Computed values

LaNbS4 [C2/c] was studied in r²SCAN, where its CBM effective mass equals 0.53 m_0.
CaLi2O4Pb [I-42m] was studied in PBE, where its CBM effective mass equals 0.57 m_0.
InNaO2 [R-3m] (-1.5% [0001] uniaxial strain) was studied in PBE+D4, where its CBM effective mass equals 0.27 m_0.
ScAlN2 [P-4m2] (+1.5% biaxial strain in the (100) plane) was studied in PBE, where its CBM effective mass equals 0.63 m_0.
C2K2Pd [P-3m1] (+0.5% [0001] uniaxial strain) was studied in GLLB-SC, where its CBM effective mass equals 0.48 m_0.
Within LDA, antifluorite Li2Se ((001) biaxial strain, ε = +1%) is found to have a CBM effective mass of 0.37 m_0.
C2Ca [I4/mmm] (10 GPa) was studied in PBE, where its CBM effective mass equals 0.41 m_0.
Within PBEsol, B1 OSr (under biaxial strain of +1% in the (111) plane, other dimensions fixed) is found to have a CBM effective mass of 0.50 m_0. In the lab, unstrained OSr (Fm-3m) shows an electron mass of 0.77 m_e (polaron, Hall mobility).
C2SiZr [P3m1] (+2.4% [11-20] uniaxial strain) was studied in rSCAN (remark: doubtful), where its CBM effective mass equals 0.30 m_0.
F6NaRb2Rh [Fm-3m] (lattice parameters set to K2NaRhF6 values) was studied in LDA, where its CBM effective mass equals 1.81 m_0.
Within r²SCAN, chalcopyrite-type LiN2P (+2% [100] uniaxial strain) is found to have a CBM effective mass of 0.46 m_0.
La2SSe2 [P-3m1] was studied in PBEsol (remark: doubtful: it relaxed to a cell whose proportions differ from the given one's by over 8%), where its CBM effective mass equals 0.39 m_0.
Within LDA (VWN), antifluorite Na2S [Fm-3m] (2 GPa) is found to have a CBM effective mass of 0.27 m_0.
antifluorite Li2S [Fm-3m] (-2.4% biaxial strain in the (111) plane) was studied in PBEsol, where its CBM effective mass equals 0.39 m_0.
Within r2SCAN+D4, zinc-blende AlP [F-43m] (+2.4% [001] uniaxial strain) is found to have a CBM effective mass of 0.33 m_0.
Within optB86b-vdW, AlB2N3 [I-4m2] is found to have a CBM effective mass of 0.44 m_0.